First-principles data

Compound	Space group	Case	Theory	Remark	Result
Y2CF2	P-3m1	(11-20) surface, 5.4 Å film	r2SCAN+D3(BJ)	-	surface energy 1.92 J m⁻²
Fe₂UP₂	I4/mmm	Zr substituting for U (Zr(U)), 1 out of 5	DFT (PBEsol)	-	average DOS within approximately ±0.4 eV of the Fermi level 1.269 states/eV per atom; total magnetization of the cell 0.007 μB; largest on-site spin moment 0.001 μB
trigonal Sc<sub>2</sub>S<sub>3</sub>	P-3m1	sheet, 2 layers thick	r2SCAN+D3(BJ)	-	E<sub>vac</sub> − E<sub>VBM</sub> 7.24 eV
trigonal Ga<sub>3</sub>PAsSb	P3m1	Vac<sub>As</sub><sup>0</sup> center (site 2 of 2), supercell size: 36 atoms, reference: pure elements	r2SCAN+D3(BJ)-ATM	doubtful	E<sub>form</sub> 2.76 eV